PET-OMat-S (machine-learned potential) run on Ca3SiTe (P-6m2) finished: Voigt–Reuss–Hill shear modulus = 13.77 GPa, VRH-averaged elastic modulus E = 36.47 GPa, Poisson's ratio (Voigt–Reuss–Hill average) = 0.324, polycrystalline P-wave velocity = 4.195 km s⁻¹, S-wave velocity of the polycrystalline material = 2.141 km s⁻¹, θ_D^el = 228.6 K
rigid-ion Morse (force field) run on Sc2CaZrO6 (R3) finished: Voigt–Reuss–Hill shear modulus = 79.98 GPa, VRH-averaged elastic modulus E = 208.4 GPa, C11 = 295.8 GPa, C12 = 141.0 GPa, C13 = 122.1 GPa, C33 = 238.0 GPa
DFT (PBE) run on Ba2CaMoO6 (Fm-3m) finished: Voigt–Reuss–Hill shear modulus = 60.17 GPa, VRH-averaged elastic modulus E = 152.9 GPa, C11 = 213.9 GPa, C12 = 59.60 GPa, C44 = 50.91 GPa
DFT (PBEsol) run on h-WO3 (P6/mmm) finished: Voigt–Reuss–Hill shear modulus = 116.3 GPa, VRH-averaged elastic modulus E = 288.6 GPa, energy per atom referenced to the P4/ncc structure = 18.52 meV per atom, Poisson's ratio (Voigt–Reuss–Hill average) = 0.241, polycrystalline P-wave velocity = 7.306 km s⁻¹
SevenNet-0 (machine-learned potential) run on CsSb2Se6 (Fd-3m) finished: Voigt–Reuss–Hill shear modulus = 2.45 GPa, VRH-averaged elastic modulus E = 7.18 GPa, C11 = 40.62 GPa, C12 = 34.50 GPa, C44 = 2.11 GPa
MACE-MPA-0 (machine-learned potential) run on Cd2HfSnO6 (R3) finished: Voigt–Reuss–Hill shear modulus = 41.70 GPa, VRH-averaged elastic modulus E = 113.2 GPa, C11 = 212.9 GPa, C12 = 125.8 GPa, C13 = 85.69 GPa, C33 = 183.6 GPa
PET-OMAD-S (machine-learned potential) run on CuAu-ordered GaAlN2 (P-4m2) finished: Voigt–Reuss–Hill shear modulus = 106.4 GPa, VRH-averaged elastic modulus E = 268.5 GPa, C11 = 360.5 GPa, C12 = 58.75 GPa, C13 = 145.6 GPa, C33 = 269.2 GPa
r2SCAN+rVV10 run on CsCl-type TlI finished: Voigt–Reuss–Hill shear modulus = 10.32 GPa, VRH-averaged elastic modulus E = 26.93 GPa, energy per atom referenced to the Cmcm structure = 9.40 meV per atom, Poisson's ratio (Voigt–Reuss–Hill average) = 0.304, polycrystalline P-wave velocity = 2.220 km s⁻¹